## (001)-oriented tetragonal YAg2 surface (I4/mmm), outermost layer Ag, subsurface Y
DFT-r2SCAN results
surface formation energy: 1.33 J/m2

## (001)-oriented orthorhombic Mo3NiB3 surface (Cmcm), outermost layer half a layer of Ni, subsurface MoB
DFT-r2SCAN results
surface formation energy: 3.35 J/m2